First-principles data

With DFT-r2SCAN, we obtain for AuS2Cl (C2221) (+0.5% [100] uniaxial strain) a harmonic mean of the directional hole effective masses of 1.458 m_e.
Calculations on Sc2Ga4AlInO12 (C2) (+2% uniaxial strain along [100]) with optB86b-vdW (remark: doubtful) yield a harmonic mean of the directional hole effective masses of 2.367 m_e.
With DFT-PBEsol, we obtain for Ga2TeSe2 (P1) (-2.4% isotropic strain within the (001) plane) a harmonic mean of the directional hole effective masses of 0.249 m_e, a strain-induced change in total energy of 8.736 meV atom⁻¹ and a mean in-plane normal stress in the tension-positive convention of -2.199 GPa.
With DFT (LDA), we obtain for C12H10P2Te2 (P1) a harmonic mean of the directional hole effective masses of 0.998 m_e.
Calculations on CI2Se4 (Pna21) (at 6 GPa) with rVV10 yield a harmonic mean of the directional hole effective masses of 1.439 m_e.
Calculations on GaSeS (P-1) with DFT (LDA) (remark: doubtful) yield a harmonic mean of the directional hole effective masses of 1.033 m_e.
Calculations on C6H14N8NiO2 (P21/c) (at p = 8 GPa) with rVV10 (remark: doubtful) yield a harmonic mean of the directional hole effective masses of 3.983 m_e.
Calculations on HfSn4Se10 (P-3m1) (+0.75% isotropic strain within the (0001) plane) with r2SCAN+D3(BJ) yield a harmonic mean of the directional hole effective masses of 0.778 m_e, a strain-induced change in total energy of 1.166 meV atom⁻¹ and a mean in-plane normal stress in the tension-positive convention of 0.982 GPa.
Calculations on BaMg2Hg3O6 (C2/m) with DFT-PBEsol yield a harmonic mean of the directional hole effective masses of 2.514 m_e.
With vdW-DF-cx, we obtain for SbOBr (P4/nmm) (+4.5% isotropic strain within the (001) plane) (remark: doubtful: it relaxed to a cell whose proportions differ from the given one's by over 8%) a harmonic mean of the directional hole effective masses of 1.006 m_e, a strain-induced change in total energy of 33.58 meV atom⁻¹ and a mean in-plane normal stress in the tension-positive convention of 5.723 GPa.
Calculations on NaBaAgGeS4 (I-4) (on the lattice of NaBaAgSnS4) with DFT-PBEsol yield a harmonic mean of the directional hole effective masses of 1.452 m_e, a Voigt–Reuss–Hill shear modulus of 14.65 GPa, a Young's modulus (Voigt–Reuss–Hill average) of 38.34 GPa, an elastic modulus C11 of 59.57 GPa and an elastic modulus C12 of 26.51 GPa.
With DFT-PBEsol, we obtain for Zn3Be2S4Se (I-4m2) a harmonic mean of the directional hole effective masses of 0.412 m_e.
Calculations on Mg2P2O7 (P21/c) with MS1 yield a harmonic mean of the directional hole effective masses of 3.124 m_e.
With DFT (LDA), we obtain for BaSF (C2/m) (remark: doubtful) a harmonic mean of the directional hole effective masses of 2.087 m_e.
Calculations on ordered Hf0.75Zr0.25O2 (P-4m2) with DFT-r2SCAN (remark: doubtful) yield a harmonic mean of the directional hole effective masses of 1.251 m_e.
Calculations on YGaH6 (Fm-3m) with AK13 yield a harmonic mean of the directional hole effective masses of 0.688 m_e.
Calculations on COS (R3m) (at 3 GPa) with rev-vdW-DF2 yield a harmonic mean of the directional hole effective masses of 2.714 m_e.
With DFT-r2SCAN, we obtain for Rb2CdGeSe4 (I-4) (+4.5% shear strain between [100] and [001]) a harmonic mean of the directional hole effective masses of 0.797 m_e, a strain-induced change in total energy of 2.024 meV atom⁻¹ and a shear stress τ of 0.449 GPa.
With SCAN, we obtain for PbB2O4 (Cccm) a harmonic mean of the directional hole effective masses of 1.570 m_e and a median energy of optical excitations of 8.142 eV.
With DFT (LDA), we obtain for ScHfNO2 (I212121) (+2% isotropic strain within the (001) plane) a harmonic mean of the directional hole effective masses of 0.937 m_e.
Calculations on C6H18Cr2N12 (R-3) (at 2 GPa) with DFT-HSE06 (remark: doubtful) yield a harmonic mean of the directional hole effective masses of 4.661 m_e.
With r2SCAN+D3(BJ), we obtain for C22H24S2 (P-1) (at p = 3 GPa) (remark: doubtful) a harmonic mean of the directional hole effective masses of 1.727 m_e.
With PBEsol+D3(BJ), we obtain for Mg2Al2Se5 (P-3m1) (at p = 2 GPa) a harmonic mean of the directional hole effective masses of 0.588 m_e.
With HLE17, we obtain for MgPb5Se6 (R32) a harmonic mean of the directional hole effective masses of 0.354 m_e.